Calculated properties

According to r2SCAN+rVV10, a trigonal Mg(OH)2(0001)/cubic TaC(100) junction (remark: this method missed its lab check) has a static permittivity of the film along the normal of 4.05.
According to r2SCAN+rVV10, amorphous SiO2 on 4H-SiC(0001), slab 3 of 3 (remark: not checked against measurements) has a static permittivity of the film along the normal of 3.91.
According to r2SCAN+rVV10, a cubic CaF2(111)/face-centered cubic Au(111) junction (remark: this method missed its lab check) has a static permittivity of the film along the normal of 6.91.
According to r2SCAN+rVV10, a cubic BaF2(110)/cubic Fe(110) junction (remark: this method missed its lab check) has a static permittivity of the film along the normal of 7.42.